Calculated properties

crystal	system	theory	remark	result
*CH2CO → *CHCO + *H over Pt(111)	-	r2SCAN+rVV10//rev-vdW-DF2	not checked against measurements	reaction energy (each species adsorbed separately) -0.18 eV
COOH* → CO* + OH* on the Si-terminated (10-11) surface of hexagonal MoSi2	-	r2SCAN+rVV10//rev-vdW-DF2	not checked against measurements; the surface itself rearranges	reaction energy (each species adsorbed separately) -0.99 eV
step in which adsorbed CH2CHCH and adsorbed O react to give adsorbed CHCHCH and adsorbed OH on Mo(110)	-	RPBE//rev-vdW-DF2	not checked against measurements	reaction energy (each species adsorbed separately) 0.75 eV
clean (100) surface of TiN	reaction [CH3O]* + HfCl4 → Cl* + [CH3O]HfCl3 at a full inhibitor layer of trimethoxy(propyl)silane (bound by Si(nPr)(OMe)3 → SiC5H13O2* + CH3O*; 1.7 per nm²), 1.78 nm² supercell	r2SCAN+rVV10	not checked against measurements; in the adsorbed product the ligand only bridges to the surface	reaction energy (from the separated reactants to the adsorbed products) -1.81 eV
amorphous SiO2 with 4.1 OH/nm²	reaction O-H* + HfCl4 → O-HfCl3* + HCl at a full inhibitor layer of butyl(dimethylamino)dimethylsilane (bound by SiMe2(nBu)(NMe2) + H* → SiC6H15* + C2H7N; 2.1 per nm²), 1.45 nm² supercell	r2SCAN+rVV10	not checked against measurements; one patch of a glass that a learned potential made; the slab has a lower form	reaction energy (from the separated reactants to the adsorbed products) -0.13 eV
amorphous SiBCN with 8% H (modelled as Si28B24N54C8H10)	reaction Si-N + HF → Si-F + H-N of one molecule with one Si-N bond, at one 1.74 Å bond picked as typical, with the attacked Si bonded to 4 N, and the leaving N to 1 B and 2 Si at angles of 116° and 121° to the bond	PBE0-D3(BJ) on r2SCAN+rVV10 geometries	the same calculation in r2SCAN+rVV10 missed its lab check on reaction energies; the glass is a bond-switching model; other bonds change too; this glass's gap and easiest reactions may be those of defects; the attacked bond doesn't fully break	reaction energy (from the free gas and the empty glass, negative if favourable) -0.09 eV
dissociation of adsorbed SiH3N(CH3)2 into adsorbed N(CH3)2 and SiH3 on Si-terminated C49 TiSi2(021) (lattice parameters a < c < b)	-	optB88-vdW//rev-vdW-DF2	not checked against measurements; the surface itself rearranges	reaction energy (each species adsorbed separately) -0.69 eV
amorphous Si3N4 with surface densities of 4.3 NH2 and 4.3 NH per nm²	reaction ZrCp(NMe2)3 → ZrC11H23N3* (in which the surface's N-Si bond parts; ZrCp(NMe2)3 = (cyclopentadienyl)tris(dimethylamido)zirconium), 1.16 nm² supercell	r2SCAN+rVV10	not checked against measurements; its edge-sharing tetrahedra may be unusually reactive; one patch of a glass that a learned potential made; other bonds change too; the slab has a lower form	reaction energy (from the separated reactants to the adsorbed products, with the surface annealed) -1.54 eV
amorphous HfO2 with 6.7 OH/nm²	reaction RuCpEt(CO)2 → Ru(C5H5)(CO)2* + Et* (RuCpEt(CO)2 = dicarbonyl(cyclopentadienyl)(ethyl)ruthenium), 1.19 nm² supercell	rev-vdW-DF2//r2SCAN+rVV10	not checked against measurements; one patch of a glass that a learned potential made	reaction energy (from the separated reactants to the adsorbed products) 0.61 eV
bare W(110)	reaction Mo(CO)6 → Mo(CO)5* + CO* at a full inhibitor layer of benzenethiol (bound by PhSH → C6H5* + S* + ½ H2; 2.0 per nm²), less one molecule per cell,, 1.48 nm² cell	optB88-vdW//r2SCAN+rVV10	not checked against measurements; other bonds change too	reaction energy (from the separated reactants to the adsorbed products) -3.98 eV
MoO(NH)(OH)* → MoO(OH)* + NH* on the Mo/N-terminated β-Mo2N(001) surface	-	rev-vdW-DF2	this method puts whole depositions too far uphill	reaction energy (each species adsorbed separately) -0.50 eV
scission of surface-bound CH3C(CH)(O)O into surface-bound CH3C(O)O and CH on Ru(10-11)	-	optB88-vdW//rev-vdW-DF2	not checked against measurements	reaction energy (each species adsorbed separately) -1.43 eV
the reaction CH3NCH2* → CH3NCH* + H* on Si/Ti-terminated Ti5Si3(0001)	-	RPBE//rev-vdW-DF2	not checked against measurements; its magnetic state may differ from rev-vdW-DF2's; the program warned about an electronic state	reaction energy (each species adsorbed separately) -1.42 eV
bare Si0.5Ge0.5(100), with buckled dimers (p(2×2))	reaction SiCl4 → SiCl3* + Cl*, 1.22 nm² cell	r2SCAN+rVV10	not checked against measurements; one random arrangement of the alloy	reaction energy (from the separated reactants to the adsorbed products) -1.97 eV
bare Cu(100) slab	reaction aniline → C6H6N* + H* (by C-H scission), 1.01 nm² supercell	r2SCAN+rVV10	not checked against measurements	reaction energy (from the separated reactants to the adsorbed products) -0.84 eV
I atom transfer from adsorbed AlI3 to the Al-terminated θ-CuAl2(001) surface, leaving AlI2*	-	RPBE//rev-vdW-DF2	this method puts whole depositions too far uphill	reaction energy (each species adsorbed separately) -0.01 eV
*CH3NC(CH3)O → *CH3C(O)NCH2 + *H over Rh(111)	-	rev-vdW-DF2	not checked against measurements	reaction energy (each species adsorbed separately) -0.18 eV
Ti(0001) with 0.8 Br per nm² on its terrace	etch step *TiBr2 + *Br → TiBr3(g) (the Ti is an adatom, and takes Br from the terrace), 1.19 nm² cell	rev-vdW-DF2//r2SCAN+rVV10	not checked against measurements; its electronic state is in doubt; r2SCAN+rVV10's magnetism here may be an artefact	reaction energy (to the adsorbed product in its lowest form found) 0.36 eV
*CH2CH2I → *CH2CHI + *H over Ir(111)	-	r2SCAN+rVV10//rev-vdW-DF2	not checked against measurements	reaction energy (each species adsorbed separately) 0.01 eV
CH3CH(CH3)NH* → CH3CH(CH3)N* + H* on Al/Ni-terminated NiAl(110)	-	optB88-vdW//rev-vdW-DF2	not checked against measurements	reaction energy (each species adsorbed separately) -0.22 eV
CH2CC(C)CHCHC(a) → CH2CCCHCHC(a) + C(a), NiSi(111), Ni/Si termination	-	r2SCAN+rVV10//rev-vdW-DF2	not checked against measurements; the surface itself rearranges	reaction energy (each species adsorbed separately) -0.09 eV
amorphous Al2O3 with 7.2 OH/nm²	reaction [C5H7O2]* + Mo(cht)(CO)3 → [C5H7O2]Mo(cht)(CO)2* + CO (Mo(cht)(CO)3 = tricarbonyl(cycloheptatriene)molybdenum) at a full inhibitor layer of acetylacetone (enol) (bound by Hacac + OH* → C5H7O2* + H2O; 3.6 per nm²), 1.11 nm² supercell	ωB97M-V//r2SCAN+rVV10	not checked against measurements; one patch of a glass that a learned potential made; the separated products may be too high; the slab has a lower form	reaction energy (from the separated reactants to the separated products) 1.13 eV
amorphous Zr2Al2O7 network	reaction Zr-O + H2O → Zr-OH + H-O of one molecule with one Zr-O bond, min. found across such bonds	r2SCAN+rVV10	this method missed its lab check on reaction energies; a learned potential made the glass; the search is unsure in glasses with a metal	reaction energy (from the free gas and the empty glass, negative if favourable) -1.00 eV
Ge(100)-(2×1):H with one H per dimer atom	reaction Ge-H* + GeH4 → Ge-GeH3* + H2, 1.28 nm² supercell	ωB97M-V//r2SCAN+rVV10 with a CCSD(T) cluster correction	not checked against measurements; other bonds change too	reaction energy (from the separated reactants to the adsorbed products) -0.48 eV; reaction energy (from the separated reactants to the separated products) -0.44 eV; desorption energy of the gaseous product 0.04 eV
SiCl2F(ads) → SiClF(ads) + Cl(ads) on Si-terminated Mo3Si(110)	-	rev-vdW-DF2	not checked against measurements	reaction energy (each species adsorbed separately) 0.17 eV
AlI3(ads) → AlI2(ads) + I(ads) on Al-terminated Al3Ti(110)	-	r2SCAN+rVV10//rev-vdW-DF2	this method puts whole depositions too far uphill	reaction energy (each species adsorbed separately) -0.06 eV
a-Si:H (10% H, H12Si108 cell)	reaction Si-H + H2 → Si-H + H2 of one molecule with one Si-H bond, at one 1.49 Å bond picked as typical, with the attacked Si bonded to 1 H and 3 Si, and the leaving H to 1 Si	r2SCAN+rVV10	this method missed its lab check on reaction energies; a learned potential made the glass; some cells of the glass have a lower form; an exchange, so it measures only a rearrangement of the glass	reaction energy (from the free gas and the empty glass, with the by-product removed to the gas, negative if favourable) 0.00 eV